DFT results

Q: What does r2SCAN+rVV10 on rev-vdW-DF2 geometries give for an ordered monolayer of the thiol C2H6S (R-SH → RS* + H*, R = ethyl, H* on a surface anion) on bare monoclinic HfO2(001) (3.79 molecules per nm², 1 per cell) (remark: not checked against measurements)?
A: The per-molecule reaction energy ΔEr (from the uncoated surface and gaseous reactant, ΔEr < 0 favorable) is -1.82 eV.